HSE06 on r2SCAN geometries run on amorphous InGaZnO4 (cooled at 3 K/ps), In atom (bonded to 6 O at 2.07 to 2.51 Å), defect-free, quenched sample 2 (remark: such values missed their lab check, which had only other elements; a learned potential made the glass) finished: ¹¹⁵In C_Q = -288 MHz
HSE06 on r2SCAN geometries run on amorphous phase of In-Ga-Zn-O with 4:1:1 cation stoichiometry, In atom (bonded to 6 O at 2.14 to 2.30 Å) (the lower in coupling of 2 such), pristine, quenched model 4 (remark: such values missed their lab check, which had only other elements; a learned potential made the glass; the sign means little, as η is near 1) finished: ¹¹⁵In C_Q = -105 MHz
r²SCAN run on amorphous In-Ga-Zn oxide (In:Ga:Zn = 2:3:1), In atom (bonded to 6 O; 3.74 Å from the defect) at an O vacancy holding one H (charge -1; as H on metal; the missing O was bonded to 1 In and 2 Ga; nearest metals Ga at 1.6 Å, Ga at 2.2 Å, In at 2.5 Å, Ga at 2.7 Å and Ga at 3.5 Å) (remark: such values missed their lab check, which had only other elements; a learned potential made the glass; it may ionize in a larger cell; metals trap two of the electrons, and in HSE06 such forms are almost never as stable as charge +1) finished: ¹¹⁵In C_Q = 305 MHz, electric field gradient asymmetry parameter = 0.52
r²SCAN run on amorphous phase of In-Ga-Zn-O with 3:1:2 cation stoichiometry, In atom (bonded to 6 O at 2.07 to 2.24 Å), pristine, quenched model 3 (remark: such values missed their lab check, which had only other elements; a learned potential made the glass) finished: ¹¹⁵In C_Q = -161 MHz, electric field gradient asymmetry parameter = 0.76
LAK on r2SCAN geometries run on amorphous In-Zn-O with In:Zn = 1:1, In atom (bonded to 5 O at 2.07 to 2.32 Å), pristine, quenched model 3 (remark: such values missed their lab check, which had only other elements; a learned potential made the glass) finished: ¹¹⁵In C_Q = 183 MHz
LAK on r2SCAN geometries run on amorphous In₂O₃, In atom (bonded to 6 O; 3.51 Å from the defect) at an O vacancy holding two H (charge 0; as two H on metals; the missing O was bonded to 4 In; nearest metals In at 2.0 Å, In at 2.1 Å, In at 2.9 Å, In at 3.2 Å and In at 3.6 Å) (remark: such values missed their lab check, which had only other elements; a learned potential made the glass; the structure isn't a minimum in HSE06) finished: ¹¹⁵In C_Q = -190 MHz
r²SCAN run on amorphous In-Ga-Zn oxide (In:Ga:Zn = 3:1:1), In atom (bonded to 5 O at 2.06 to 2.18 Å), defect-free, quenched sample 3 (remark: such values missed their lab check, which had only other elements; a learned potential made the glass) finished: ¹¹⁵In C_Q = 255 MHz, electric field gradient asymmetry parameter = 0.61
LAK on r2SCAN geometries run on amorphous phase of In-Ga-Zn-O with 2:1:3 cation stoichiometry, In atom (bonded to 5 O; 3.92 Å from the defect) at an O vacancy (charge 0; the missing O was bonded to 1 In, 2 Ga and 1 Zn; nearest metals Ga at 1.5 Å, In at 1.9 Å, Zn at 2.0 Å, Ga at 2.4 Å and In at 3.2 Å) (remark: such values missed their lab check, which had only other elements; a learned potential made the glass) finished: ¹¹⁵In C_Q = 294 MHz
r²SCAN run on amorphous phase of In-Ga-Zn-O with 10:1:1 cation stoichiometry, In atom (bonded to 6 O; 3.64 Å from the defect) at interstitial H (charge +1; as a hydroxyl; nearest metals Ga at 2.4 Å, In at 2.6 Å, In at 2.9 Å, In at 3.1 Å and In at 3.3 Å) (remark: such values missed their lab check, which had only other elements; a learned potential made the glass; includes a lasting rearrangement of the glass) finished: ¹¹⁵In C_Q = 178 MHz, electric field gradient asymmetry parameter = 0.70
r2SCAN with semicore states run on amorphous phase of In-Ga-Zn-O with 2:2:1 cation stoichiometry, In atom (bonded to 6 O at 2.12 to 2.34 Å) (the higher in coupling of 2 such), pristine, quenched model 7 (remark: such values missed their lab check, which had only other elements; a learned potential made the glass) finished: ¹¹⁵In C_Q = 167 MHz
LAK on r2SCAN geometries run on amorphous In-Ga-Zn oxide (In:Ga:Zn = 5:1:3), In atom (bonded to 6 O at 2.09 to 2.24 Å), defect-free, quenched sample 3 (remark: such values missed their lab check, which had only other elements; a learned potential made the glass) finished: ¹¹⁵In C_Q = 140 MHz
LAK on r2SCAN geometries run on amorphous In-Zn oxide (In:Zn = 2:1), In atom (bonded to 5 O and 1 H; to 6 O without the defect; 2.13 Å from the defect) at an O vacancy holding one H (charge +1; as H on metal; the missing O was bonded to 3 In and 1 Zn; nearest metals Zn at 1.8 Å, In at 2.1 Å, In at 2.3 Å, In at 2.6 Å and In at 3.4 Å) (remark: such values missed their lab check, which had only other elements; a learned potential made the glass) finished: ¹¹⁵In C_Q = 280 MHz
r²SCAN run on amorphous In-Ga-O with In:Ga = 3:1, In atom (bonded to 5 O; 3.76 Å from the defect) at an O vacancy holding one H (charge +1; as H on metal; the missing O was bonded to 3 In and 1 Ga; nearest metals In at 2.0 Å, In at 2.2 Å, In at 2.3 Å, Ga at 2.9 Å and In at 3.7 Å) (remark: such values missed their lab check, which had only other elements; a learned potential made the glass) finished: ¹¹⁵In C_Q = 345 MHz, electric field gradient asymmetry parameter = 0.29
LAK on r2SCAN geometries run on amorphous In-Zn-O with In:Zn = 1:2, In atom (bonded to 5 O; 3.86 Å from the defect) at an O vacancy (charge 0; the missing O was bonded to 2 In and 2 Zn; nearest metals In at 2.0 Å, Zn at 2.0 Å, Zn at 2.1 Å, In at 2.4 Å and Zn at 3.4 Å) (remark: such values missed their lab check, which had only other elements; a learned potential made the glass; it may ionize in a larger cell) finished: ¹¹⁵In C_Q = 101 MHz
r²SCAN run on amorphous In-Ga-Zn oxide (In:Ga:Zn = 4:2:3), In atom (bonded to 5 O at 2.02 to 2.25 Å), defect-free, quenched sample 3 (remark: such values missed their lab check, which had only other elements; a learned potential made the glass) finished: ¹¹⁵In C_Q = 209 MHz, electric field gradient asymmetry parameter = 0.78
r²SCAN run on amorphous phase of In-Ga-Zn-O with 2:1:1 cation stoichiometry, In atom (bonded to 5 O at 2.00 to 2.32 Å), pristine, quenched model 5 (remark: such values missed their lab check, which had only other elements; a learned potential made the glass) finished: ¹¹⁵In C_Q = -285 MHz, electric field gradient asymmetry parameter = 0.70
r2SCAN with semicore states run on amorphous phase of In-Ga-Zn-O with 5:1:6 cation stoichiometry, In atom (bonded to 6 O at 2.10 to 2.25 Å), pristine, quenched model 2 (remark: such values missed their lab check, which had only other elements; a learned potential made the glass) finished: ¹¹⁵In C_Q = 170 MHz
LAK on r2SCAN geometries run on amorphous In-Ga-Zn oxide (In:Ga:Zn = 1:1:2), In atom (bonded to 6 O; 3.53 Å from the defect) at an O vacancy holding one H (charge +1; as H on metal; the missing O was bonded to 2 Ga and 1 Zn; nearest metals Ga at 1.7 Å, Ga at 1.9 Å, Zn at 2.0 Å, In at 3.2 Å and Zn at 3.4 Å) (remark: such values missed their lab check, which had only other elements; a learned potential made the glass) finished: ¹¹⁵In C_Q = 174 MHz
LAK on r2SCAN geometries run on amorphous phase of In-Ga-Zn-O with 1:2:1 cation stoichiometry, In atom (bonded to 6 O; 2.99 Å from the defect) at interstitial H (charge +1; as a hydroxyl; nearest metals Ga at 2.4 Å, Zn at 2.7 Å, In at 2.7 Å, Ga at 2.8 Å and In at 3.0 Å) (remark: such values missed their lab check, which had only other elements; a learned potential made the glass) finished: ¹¹⁵In C_Q = 132 MHz
LAK on r2SCAN geometries run on amorphous In-Zn oxide (In:Zn = 5:1), In atom (bonded to 6 O; 3.76 Å from the defect) at interstitial H (charge +1; as a hydroxyl; nearest metals In at 2.4 Å, Zn at 2.5 Å, In at 2.6 Å, Zn at 2.9 Å and In at 3.2 Å) (remark: such values missed their lab check, which had only other elements; a learned potential made the glass) finished: ¹¹⁵In C_Q = -212 MHz